Computed values

tetragonal zinc cyanamide (I-42d) was studied in GAM, where its ⟨ε∞⟩ equals 3.446, its mean long-wavelength refractive index equals 1.856 and its linear birefringence (e-ray index minus o-ray index) equals 0.459. CsNa2Bi (R-3m) was studied in SCAN0, where its calculated band gap equals 1.07 eV. Within r2SCAN0, orthorhombic aluminum thiophosphate (I222) is found to have a calculated smallest valence-to-conduction band gap at the same k-point of 4.783 eV. orthorhombic BaIrRh intermetallic (Imma) was studied in PBEsol, where its D(E) averaged from about 0.2 eV below to about 0.2 eV above EF equals 1.168 states/eV per atom, its Hill-averaged shear modulus GH equals 39.57 GPa, its modulus of elasticity (Hill average) equals 107.9 GPa, its isotropically averaged Drude plasma energy equals 3.478 eV, its orientation-averaged ρλ product equals 12.66 10⁻¹⁶ Ω m² and its Poisson's ratio νH in the Hill approximation equals 0.364. triclinic GaPO2Se2 (P1) was studied in PBEsol, where its E_form equals -1.12 eV atom⁻¹. Within SOGGA, TiNbC (R3m) is found to have a calculated band gap of 0.00 eV. tetragonal silver(II) sulfate (I-4) was studied in vdW-DF-cx+U, where its D(E) averaged from about 0.2 eV below to about 0.2 eV above EF equals 0.619 states/eV per atom. Within r2SCAN, orthorhombic ScPdGa intermetallic (Cmcm) is found to have a bulk resistivity at room temperature of 30.3 μΩ-cm.